Simulation summary

compound & symmetry & case & theory & remark & result \\
\hline
LaYInGa & P4mm & (110) surface, 13.0 Å film & r²SCAN & - & mean distance to the nearest neighbour 3.153 Å; distance between the film's outermost nuclei 10.81 Å; shortest distance between two atoms 3.052 Å \\
Cl3 H1 Mn1 & P-1, #2 & sheet, 1 layer & r²SCAN & not the ground state & ionization energy 6.46 eV \\
Ta2SnO6 & C2/m & - & HSE06 & - & lattice constant a 10.02 Å; lattice constant b 3.851 Å; lattice constant c 7.521 Å; density 7.292 g/cm³; mean distance to the nearest neighbour 1.947 Å; β of the conventional cell 115.2 ° \\
SeSi$_2$ & - & neutral missing Si atom (V$_\text{Si}$) (next to 4 Si) in a sheet, Se-rich environment, 24 atoms per supercell & r²SCAN & - & formation energy 2.17 eV \\
FO$_4$PV & No. 2 & - & HSE06 & doubtful & calculated widest gap near the Fermi level 2.824 eV \\
(110) GaMoO$_4$ surface & No. 109 & film thickness 9.2 Å & HSE06 & doubtful & electron affinity 5.51 eV \\
MoPt2-type Pt$_2$W & - & Mg on the W site (Mg$_\text{W}$), 1-in-9 replacement & r²SCAN+D3(BJ) & - & substitution energy -0.65 eV \\
(100) AgO$_4$VZn surface & No. 82 & film thickness 7.6 Å & HSE06 & - & calculated band gap 3.83 eV \\
AgO$_4$SrV & No. 11 & Ti on the vanadium site (Ti$_\text{V}$), 1-in-4 replacement & r²SCAN & doubtful: it relaxed to a cell whose proportions differ from the given one's by over 8% & substitution energy 0.70 eV \\
Ta2MoFe & Fm-3m & - & r²SCAN & - & formation energy -0.07 eV per atom \\
C$_2$PtU$_2$ & No. 139 & neutral missing U atom (V$_\text{U}$), 25-atom simulation cell, with respect to the elemental phases & SevenNet-l3i5 (machine-learned potential) & - & formation energy 3.02 eV \\
Al$_6$Co$_5$Pt & No. 65 & - & GAM & - & magnetic moment 0.16 μB per atom \\
HfNiRhZn & No. 119 & - & TASK & - & density of states within about 0.2 eV of the Fermi level 0.301 states/eV per atom; mean Fermi velocity 6.565 10⁵ m/s \\
TiRu6Si5 & C2/m & - & r²SCAN & - & lattice constant a 4.146 Å; lattice constant b 12.47 Å; lattice constant c 5.865 Å \\
TaNb2Ge2 & P4/mbm & (101) surface, 9.4 Å film & r²SCAN & - & density of states within about 0.2 eV of the Fermi level 0.530 states/eV per atom \\
(110) GaRu$_2$V$_2$ surface & No. 63 & film thickness 5.9 Å & r²SCAN & - & surface energy 2.81 J/m² \\
Ca10N4Se3S & P1 & - & PBEsol & - & formation energy -1.36 eV per atom \\
Lu4Te3S3O & C2 & - & PBEsol & - & onset of strong absorption (10 per μm) 1.385 eV; refractive index at 589 nm 3.251; extinction coefficient at 589 nm 0.849; refractive index at 193 nm 1.914; extinction coefficient at 193 nm 2.136 \\
(110) lanthanum monoantimonide surface & No. 123 & film thickness 8.8 Å & r²SCAN+rVV10 & - & work function 3.47 eV \\
AsK$_4$PZn & No. 160 & - & LDA & - & electron effective mass 0.24 electron masses \\
Ti2InN & R3m & (11-20) surface, 4.6 Å film & HISS & - & work function 3.77 eV \\
Sc2ZrS3 & P63/mmc & neutral Sc vacancy, 36-atom cell & HSE06 & - & density of states within about 0.4 eV of the Fermi level 0.345 states/eV per atom \\
CI$_2$Y$_2$ & No. 164 & 2D sheet, 3-layer stack & HSE06+D3 & - & calculated band gap 1.17 eV \\
LiC12 & P6/mmm & - & r²SCAN+D4 & - & density of states within about 0.4 eV of the Fermi level 0.122 states/eV per atom \\
AuCu$_3$Pd & No. 15 & - & r²SCAN & - & shortest distance between two atoms 2.559 Å \\
Mo$_4$NiRh$_3$Ti$_8$ & No. 221 & - & r²SCAN & - & density of states within about 0.4 eV of the Fermi level 0.713 states/eV per atom; energy of mixing from Ti2MoNi and Ti2MoRh in the Fm-3m structure -4.088 meV/atom \\
Co$_4$NbRu & No. 216 & Zr on the Nb site (Zr$_\text{Nb}$), 1-in-4 replacement & PBEsol & - & substitution energy -0.40 eV \\
GaInSrZn$_2$ & No. 107 & - & HSE06 & - & density of states within about 0.2 eV of the Fermi level 0.290 states/eV per atom \\
BaLaO$_5$Ti$_2$ & No. 123 & Ca on the Ba site (Ca$_\text{Ba}$), 1-in-4 replacement & PBEsol+DMFT & - & largest lasting moment of a d shell in the paramagnet 0.176 μB; largest instantaneous moment of a d shell 1.332 μB \\
LiLuSeS & P1 & - & PET-MAD-S 1.6 (machine-learned potential) & - & bulk modulus 49 GPa \\
Al$_4$PdSi & No. 141 & - & r²SCAN & - & density of states within about 0.4 eV of the Fermi level 0.250 states/eV per atom \\
NbMoN & P4/nmm & (100) surface, 10.8 Å film & HSE06 & doubtful: it includes the strain energy of another functional's geometry & surface energy 3.33 J/m² \\